Calculated properties

ωB97M-V//PBE0-D3(BJ) gives gaseous [VF4]2 (remark: a ground state's spin is unsure) a ground-state spin multiplicity of 3. r²SCAN+rVV10//rev-vdW-DF2 predicts that CCHCHC adsorbed on Mo(321) (remark: the same calculation in rev-vdW-DF2 missed its lab check) has a formation energy (against CH4(g) and H2(g)) of 3.35 eV.